Simulation summary

## amorphous InGaZnO4 of low density (5.24 g/cm³), Ga atom (neighbours O at 1.83, 1.88 and 1.91 Å; H at 1.58 Å; nearest metal Zn at 2.70 Å; 1.55 Å from the defect) at an O vacancy holding one H (charge +1; as H on metal; the missing O was bonded to 1 In, 1 Ga and 1 Zn; nearest metals Ga at 1.5 Å, Zn at 2.4 Å, In at 3.3 Å, Zn at 3.4 Å and Zn at 3.4 Å)
LAK ΔSCF on r2SCAN geometries results
remark: not checked against measurements; a learned potential made the glass; without the cell's charged background, about 0.2 eV higher per unit of positive charge
Ga 2p binding energy relative to the average for gallium in the defect-free film: 0.18 eV